First-principles data

formula  symmetry  case  theory  remark  E_surf [J/m²]
Cd3S2Te(100)  Imm2, #44  4.3 Å film  r2SCAN  -  0.30
Ta6Mo5Co(001)  Immm, #71  13.5 Å film  PBEsol  -  3.10
CsRhSe2(11-20)  P-3m1, #164  9.7 Å film  r2SCAN  -  0.47
IrAl3(100)  P42/mnm, #136  9.8 Å film  PBEsol  -  2.03
VHf2NbC4(010)  C2/m, #12  4.7 Å film  GAM  doubtful: it includes the strain energy of another functional's geometry  3.04
Ni5Zn2As  I4/mmm  (100) surface, 9.0 Å film  r2SCAN  -  1.79
MgRuCoSi(110)  F-43m, #216  12.3 Å film  BEEF-vdW  doubtful: it includes the strain energy of another functional's geometry  1.75
Ta2NbP(010)  Cmcm, #63  14.4 Å film  mBEEF  doubtful: it includes the strain energy of another functional's geometry  2.63
TiNi2Cu(001)  Pmmn, #59  4.4 Å film  EAM (force field)  -  1.74
RhPt2Al3(110)  P4/mmm, #123  6.2 Å film  HSE06  doubtful: it includes the strain energy of another functional's geometry  1.63
Hf2ZnC(11-20)  R-3m, #166  8.1 Å film  PBEsol  -  2.47
Hf8Si(100)  I4/mmm, #139  18.6 Å film  HSE06  doubtful: it includes the strain energy of another functional's geometry  1.99
Y4ZnAl(101)  P4/mmm, #123  10.1 Å film  mBEEF  doubtful: it includes the strain energy of another functional's geometry  1.27
AgCd2AlO4(100)  I-42m, #121  7.6 Å film  LDA  doubtful: it includes the strain energy of another functional's geometry  1.40
CaMn2NP(100)  Cmcm, #63  7.1 Å film  r2SCAN  -  1.40
Hf5MoN6  P-62m  (10-10) surface, 4.6 Å film  PET-OMat-S (machine-learned potential)  -  2.01
ScPdGa(11-20)  P-6m2, #187  13.1 Å film  HSE06  doubtful: it includes the strain energy of another functional's geometry  1.61
ScTa4Fe5  P4/mmm  (110) surface, 8.6 Å film  HISS  doubtful: it includes the strain energy of another functional's geometry  2.32
YbHg2  P6/mmm  (10-11) surface, 10.6 Å film  PBEsol  -  0.75
Nb5Ir4Pd(101)  P4/mmm, #123  11.2 Å film  r2SCAN+SOC  doubtful: it includes the strain energy of another functional's geometry  2.73
La6PSb5  C2/m  (010) surface, 6.8 Å film  PBEsol  -  1.04
La4YSn3  I4/mcm  (100) surface, 12.4 Å film  PET-OMAD-S (machine-learned potential)  -  0.84
Fe7Co2  P-3m1  (0001) surface, 14.6 Å film  PET-OMat-S (machine-learned potential)  -  2.84
Pt7Au2(0001)  P-31m, #162  6.9 Å film  PET-MAD-S 1.6 (machine-learned potential)  -  1.58